DFT results

- wurtzite AlN (space group P63mc), Ca on Al's site next to Ca on Al's site, charge -1, spin 1/2, about Cs symmetry, nucleus: N with 4 Al at 1.88 to 1.91 Å, 2.89 Å from the atom with the most spin, mean of 2 alike: HSE06 isotropic ¹⁴N hyperfine coupling a 1.14 MHz, axial ¹⁴N hyperfine coupling b (A∥ = a + 2b) 1.08 MHz, quadrupole coupling eQVzz/h of ¹⁴N -0.31 MHz, field-gradient asymmetry η 0.89, net spin on the atom (in its Voronoi cell) 0.016 electrons, net s spin on the atom (in its PAW sphere) 0.001 electrons